r²SCAN+rVV10 on rescaled rev-vdW-DF2 geometries predicts that outward nitrogen transport at the (111)-oriented iridium surface (the most weakly bound atom of an adsorbed layer of 10.3 N atoms/nm² (6 per cell), with the others left on the surface, from its most stable site 2.15 to 4.3 Å deep to that up to 2.15 Å deep) (remark: not checked against measurements) has an overall barrier (without zero-point energy) of 1.36 eV.
transition-state theory on ωB97M-V//PBE0-D3(BJ) predicts that the gas-phase reaction InCl2(NHiPr) → InHCl2 + HN=CMe2 (remark: not checked against measurements) has a log10 of the high-pressure rate constant in s⁻¹ (200 °C) of -2.1, a log10 of the high-pressure rate constant in s⁻¹ (300 °C) of 0.5 and a log10 of the high-pressure rate constant in s⁻¹ (400 °C) of 2.4.
r2SCAN predicts that an O atom (bonded to 3 In; 2.32 Å from the defect) at interstitial H (charge +1; as a hydroxyl; nearest metals In at 2.8 Å, Ga at 2.9 Å, In at 2.9 Å, In at 3.1 Å and In at 3.1 Å) in amorphous oxide of In and Ga in the atomic ratio 3:1 (remark: not checked against measurements; a learned potential made the glass; includes a lasting rearrangement of the glass; without the cell's charged background, about 0.2 eV higher per unit of positive charge; with the core hole its sign may differ) has an initial-state O 1s binding-energy shift (relative to its element's mean in the defect-free film) of -0.17 eV and an initial-state O 1s binding-energy shift (relative to the same atom without the defect) of -0.24 eV.
ωB97M-V//r²SCAN+rVV10 gives the reaction C5H13O3Si* + H* → C5H14O3Si at a full inhibitor layer of trimethoxy(propyl)silane (bound by Si(nPr)(OMe)3 + H* → SiC5H13O2* + CH4O; 2.5 per nm²) on amorphous HfO2 film surface with an areal OH density of 6.7/nm² (1.19 nm² cell) (remark: r2SCAN+rVV10 missed its lab check on layers' densities and losses; one patch of a glass that a learned potential made) a reaction energy (to the adsorbed products) of 1.21 eV, a reaction energy (to the separated products) of 2.36 eV and a desorption energy of the gaseous product of 1.15 eV.
r2SCAN gives a substitutional Nb impurity at the La site (NbLa) in hexagonal La2O3 (remark: this charge state isn't settled) a Bader charge of the Nb atom (defect charge +3) of 2.78 e and a Bader charge of the Nb atom (defect charge 0) of 2.03 e.
HSE06 on r²SCAN geometries predicts that a Zn atom (bonded to 4 O; 2.33 Å from the defect) at interstitial H (charge -1; as a hydroxyl; nearest metals Ga at 2.2 Å, Zn at 2.3 Å, Ga at 2.7 Å, Ga at 2.7 Å and In at 3.0 Å) in InGaZnO4 in the amorphous phase (remark: such values missed their lab check; a learned potential made the glass; metals trap two of the electrons, and in HSE06 such forms are almost never as stable as charge +1) has a quadrupole coupling C_Q of ⁶⁷Zn of 21.1 MHz.
HSE06 ΔSCF on r²SCAN+rVV10 geometries predicts that a surface Si atom (bonded to 3 N, and to N of the adsorbate; 1.3 Å below the adsorbate-free surface's top heavy atom) beside intact adsorbed Ti(NMe2)4 on amorphous Si3N4 (NH2: 4.3 nm⁻², NH: 4.3 nm⁻²) (coverage 0.86 per nm²) (remark: its lab check passed, but had no case like this; one small patch, and a learned potential made the glass; the surface is metastable, as it has a lower form; partly dissociated, with a bond stretched by over 18%; a bond of the surface opens) has a core-level Si 2p3/2 binding energy (from the vacuum level of the adsorbate-free surface, calibrated to one measured line) of 106.06 eV and a core-level Si 2p3/2 binding-energy shift (relative to the substrate's own line) of 0.79 eV.
PBE0-D3(BJ)//ωB97X-D3(BJ) predicts that the gas-phase dissociative ionization e⁻ + AlMeI2 → AlMeI⁺ + I + 2 e⁻ (remark: not checked against measurements) has a thermochemical threshold energy at 0 K of 10.26 eV.